DFT results

Formula & Space group & System & Functional & Remark & Ballistic conductance projected onto layer 13 from the top (Ta), normalised to the total [%] & Ballistic conductance projected onto layer 14 from the top (As), normalised to the total [%] & Ballistic conductance projected onto layer 15 from the top (Ta), normalised to the total [%] & Ballistic conductance projected onto layer 16 from the top (As), normalised to the total [%] & Ballistic conductance projected onto layer 17 from the top (Ta), normalised to the total [%] & Ballistic conductance projected onto layer 18 from the top (As), normalised to the total [%] \\
\hline
TaAs (tantalum arsenide) & I4$_{1}$md, tetragonal & self-supporting film (orientation (001), thickness 4.1 nm), 28 atomic layers, unlike faces with the top one Ta-terminated, 300 K, current along the more conductive in-plane <100> axis, by projection on atomic spheres & r2SCAN & the relaxation wasn't fully converged; magnetic here, unlike the bulk, perhaps spuriously; its moments are unsure & 2.6 & 0.5 & 3.1 & 0.5 & 3.0 & 0.6 \\